DFT results

At the r2SCAN+rVV10 level, Cs2GeO2Se (Pbcm) shows a heat of formation of -1.57 eV/atom.